Calculations on BaPbTi2O6 (Amm2) (using the BaPbSn2O6 cell parameters) with MACE-MPA-0+D3(BJ) (machine-learned potential) (remark: without LO-TO splitting) yield a highest-frequency Γ mode without LO–TO splitting of 601 cm⁻¹.
With LAK, we obtain for ScTaInC (P63mc) (+1.6% biaxial strain in the (0001) plane) a DOS within ~0.2 eV of EF of 0.227 states/eV per atom.